Computed values

Q: What does HSE06 on r2SCAN geometries give for a Zn atom (with a share of the trapped electrons; neighbours O at 1.92 and 2.05 Å; nearest metal Zn at 2.41 Å; 1.84 Å from the defect) at an O vacancy holding one H (charge -1; as H on metal; the missing O was bonded to 4 Zn; nearest metals Zn at 1.6 Å, Zn at 1.8 Å, Zn at 1.8 Å, Zn at 2.5 Å and Zn at 3.4 Å) in amorphous Ga-Zn-O with Ga:Zn = 1:5 (remark: such values missed their lab check; a learned potential made the glass; metals trap two of the electrons, and in HSE06 such forms are almost never as stable as charge +1)?
A: The ⁶⁷Zn quadrupole coupling constant (C_Q) is 40.7 MHz and the quadrupolar asymmetry parameter η_Q is 0.62.

Q: What does r2SCAN give for a Zn atom (bonded to 4 O; 2.51 Å from the defect) at interstitial H (charge -1; as a hydroxyl; nearest metals Zn at 2.3 Å, In at 2.4 Å, Zn at 2.5 Å, Zn at 2.6 Å and In at 3.1 Å) in amorphous In-Zn-O with In:Zn = 1:2 (remark: such values missed their lab check; a learned potential made the glass; it may ionize in a larger cell; metals trap two of the electrons, and in HSE06 such forms are almost never as stable as charge +1; includes a lasting rearrangement of the glass)?
A: The ⁶⁷Zn quadrupole coupling constant (C_Q) is 14.2 MHz and the quadrupolar asymmetry parameter η_Q is 0.82.